Simulation summary

* Al3Ni2 (No. 164), cleavage fracture on (11-20) planes, Strukturbericht D5_13, fracture plane between atomic layers 2.00 Å apart, Ni+Al outermost on each half: r2SCAN meta-GGA number of broken bonds per unit area 47.5 per nm², longitudinal modulus along the plane normal 273 GPa
* BeTe (F-43m), cleavage on the (110) plane, cut between atomic planes 2.00 Å apart, with Be and Te outermost on both sides: r2SCAN meta-GGA number of broken bonds per unit area 8.8 per nm², longitudinal modulus along the plane normal 122 GPa
* Si (No. 194), cleavage fracture on (0001) planes, lonsdaleite-type (2H) structure, cleaved between planes 2.37 Å apart: r2SCAN meta-GGA number of broken bonds per unit area 7.9 per nm², longitudinal modulus along the plane normal 228 GPa
* ZnO (P63mc), cleavage on the (0001) plane, wurtzite structure, cut between atomic planes 1.98 Å apart, with Zn outermost on one side and O on the other: r2SCAN meta-GGA number of broken bonds per unit area 11.0 per nm², longitudinal modulus along the plane normal 220 GPa